Simulation summary

Formula & System & Method & Remark & Result \\
\hline
oxygen vacancy in 2:1:3 amorphous In-Ga-Zn oxide (In:Ga:Zn cation ratio) & 162-atom model no. 5, E$_F$ = E$_{CBM}$, chemical potential from ½O$_2$ & HISS & a learned potential made the glass; not checked against measurements & formation plus migration energy for long-range diffusion, from the lowest-energy site, charge state +2 4.04 eV \\
interstitial H in amorphous In-Ga-Zn oxide (In:Ga:Zn = 1:2:1) & 171-atom sample no. 7, Fermi level at the conduction band minimum, against ½H2 & HSE06 (relaxed in HSE06) & a learned potential made the glass; the activation energy is too high, to judge by measurements & formation plus migration energy for long-range diffusion, from the lowest-energy site, charge state +1 0.62 eV \\
an O vacancy in amorphous In-Zn oxide (In:Zn = 2:1) & 168-atom sample no. 7, Fermi level at the conduction band minimum, against ½O2 & HSE06 (relaxed in HSE06) & a learned potential made the glass; not checked against measurements; corrected for the glass's own relaxation & formation plus migration energy for long-range diffusion, from the lowest-energy site, charge state +2 2.63 eV \\
interstitial H in amorphous InGaZnO$_4$ (cooling rate of 3 × 10¹² K/s) & 168-atom model no. 5, E$_F$ = E$_{CBM}$, chemical potential from ½H$_2$ & HSE06 & a learned potential made the glass; the activation energy is too high, to judge by measurements & formation plus migration energy for long-range diffusion, from the lowest-energy site, charge state +1 0.32 eV \\
hydrogen interstitial defect in amorphous In-Ga-Zn oxide of metal composition In:Ga:Zn = 5:1:3 & sample average, E$_F$ set to the CBM, μ = ½E(H$_2$) & HISS & a learned potential made the glass; the activation energy is too high, to judge by measurements & formation plus migration energy for long-range diffusion, from the lowest-energy site, charge state +1 0.42 eV \\
a-In-Ga-O (In:Ga = 3:1) containing an H_i defect & sample average, E$_F$ set to the CBM, μ = ½E(H$_2$) & HISS & a learned potential made the glass; the activation energy is too high, to judge by measurements & formation plus migration energy for long-range diffusion, from the lowest-energy site, charge state +1 0.31 eV \\
interstitial H in amorphous In-Ga-Zn oxide (In:Ga:Zn = 4:1:1) & 174-atom sample no. 5, Fermi level at the conduction band minimum, against ½H2 & HSE06 & a learned potential made the glass; the activation energy is too high, to judge by measurements & formation plus migration energy for long-range diffusion, from the lowest-energy site, charge state +1 -0.03 eV \\
interstitial H in amorphous In-Ga oxide (In:Ga = 1:2) & 180-atom sample no. 7, Fermi level at the conduction band minimum, against ½H2 & HISS & a learned potential made the glass; the activation energy is too high, to judge by measurements & formation plus migration energy for long-range diffusion, from the lowest-energy site, charge state +1 0.86 eV \\